When Mn4OF6 (No. 137) is calculated with r2SCAN+U, the rms displacement at 298 K (Mn, c) is 0.086 Å, the rms displacement at 298 K (Mn, perpendicular to c) is 0.088 Å, the rms displacement at 298 K (O, c) is 0.089 Å, the rms displacement at 298 K (O, perpendicular to c) is 0.081 Å, the rms displacement at 298 K (F, c) is 0.104 Å and the rms displacement at 298 K (F, perpendicular to c) is 0.111 Å.

When p-type conduction in HfTi2Ni4As4 (No. 6) is calculated with HSE06 + spin-orbit coupling, the Seebeck coefficient at 600 K (doping 1e+18 per cm³) is -1 μV/K, the Seebeck coefficient at 600 K (doping 1e+19 per cm³) is -1 μV/K, the Seebeck coefficient at 600 K (doping 1e+20 per cm³) is 5 μV/K and the Seebeck coefficient at 600 K (doping 1e+21 per cm³) is 35 μV/K.

When p-type conduction in defect chalcopyrite ZnGa2S4 is calculated with HSE06 + spin-orbit coupling, the Seebeck coefficient at 900 K (doping 1e+18 per cm³) is 782 μV/K, the Seebeck coefficient at 900 K (doping 1e+19 per cm³) is 584 μV/K, the Seebeck coefficient at 900 K (doping 1e+20 per cm³) is 386 μV/K and the Seebeck coefficient at 900 K (doping 1e+21 per cm³) is 197 μV/K.

We ran r2SCAN+U and HSE06 on Ca3CoNb2O9 (P21/c) and found that its strongest infrared line is 561 cm-1, its strongest infrared line's intensity is 1922 km/mol, its total infrared intensity is 18406 km/mol and its highest polar longitudinal frequency is 798 cm-1.